Simulation summary

Q: What does rev-vdW-DF2//r2SCAN+rVV10 give for InMe3 adsorbed on Ge(100)-(2×1), with one H on each dimer atom (coverage 0.78 per nm², reacted: split into InC2H6 (on Ge) and CH3 (on Ge), 1 In-C bond opened) (remark: not checked against measurements; other products may be lower)?
A: The adsorption energy of the reacted state relative to the gas-phase molecule (negative if exothermic) is -0.79 eV.

Task: estimate the transition-state theory on rev-vdW-DF2//r2SCAN+rVV10 (no better than guessing on published processes) result for the initial uptake of bis(tert-butylimido)bis(dimethylamido)molybdenum after the inhibitor acetylacetone (enol) (100 Pa; a layer with a one-molecule gap in each cell wherever it stays) on adsorbate-free Mo(110) against non-crystalline Si₃N₄ with 4.3 NH₂ and 4.3 NH per square nanometre (precursor partial pressure 10 Pa) (remark: this method missed its lab check on sticking probabilities; first steps on ideal surfaces, not a film's selectivity; one patch of a glass that a learned potential made; the slab has a lower form; this approach missed its lab check on selectivity; uptake on Mo(110) may be too low).
Answer: log10 of the ratio of the uptake rate on Mo(110) to that on Si₃N₄ at 150 °C -16.5 and log10 of the ratio of the uptake rate on Mo(110) to that on Si₃N₄ at 250 °C -14.0